bare W(110), full inhibitor layer of 1,2-ethanedithiol (bound by ethanedithiol → C2H5S2* + ½ H2), 1.48 nm² cell, 3.4 molecules per nm² | r2SCAN+rVV10 (remark: this method missed its lab check on layers' densities and losses; a denser layer of further products may form) | mean reaction energy per molecule: -3.44 eV